[r²SCAN] layered perovskite Sr2MoO4, (101) surface plane: surface energy = 1.23 J/m^2
[r²SCAN] YIrGe (yttrium iridium germanide) [Pnma, no. 62], (201) surface plane: surface energy = 1.51 J/m^2